Formula & Space group & System & Functional & Remark & Result \\
\hline
m-hafnium dioxide & - & Hf-site Lu paired with O-site F (Lu_Hf–F_O), charge 0, on the O site with 3 Hf at 2.04 to 2.14 Å, atom: Hf with 6 O at 2.03 to 2.22 Å and 1 F at 2.11 Å, 2.1 Å from the defect & r2SCAN ΔSCF & such values missed their lab check, which had only other elements; the frozen core may make Hf's shifts 10 to 20% too large & Hf 4f core-level shift (CLS) referenced to the ideal bulk crystal 0.28 eV; initial-state component of the hafnium 4f XPS chemical shift, referenced to the defect-free host 0.25 eV; final-state contribution to the Hf 4f core-level shift relative to the perfect crystal 0.03 eV \\
clean (111) surface of copper & - & surface Cu atom (bonded to H and 9 Cu, and to Si of the adsorbate; 0.1 Å above the adsorbate-free surface's top heavy atom) beside reacted SiH2Br2 (split into BrH2Si (on Cu) and Br (on Cu)), surface coverage 1.14 nm⁻² & RPBE ΔSCF on r2SCAN+rVV10 geometries & its lab check passed, but had no case like this; other products may be lower & Cu 2p3/2 core-level binding energy relative to E_F (calibrated against one experimental peak) 933.03 eV; Cu 2p3/2 relative binding energy (substrate line set to zero) 0.22 eV \\
the reaction CH3CH2OH* → CH3CH2O* + H* on Rh(111) precovered with 1.9 acac per nm² & - & 1.57 nm² cell, acac: acetylacetonate & harmonic transition-state theory on rev-vdW-DF2 & this method missed its lab check on clean surfaces' barriers; the barrier may be too high, as the path starts above the reactants' lowest state; any barrier to entering the layer is left out & log10 of the reactive sticking probability at 300 °C, assuming no blocking by the layer -3.4 \\
diamond cubic silicon & Fd-3m & N at an interstitial site paired with a substitutional Bi impurity (N_i–Bi_Si), most favourable atomic arrangement for each defect charge & r2SCAN & - & ε(0/+1) − E_v 0.15 eV; ∂(ε(+1/0) − E_VBM)/∂P 3 meV/GPa; pressure coefficient of the (+1/0) transition level relative to the conduction band, as depth below the CBM -21 meV/GPa \\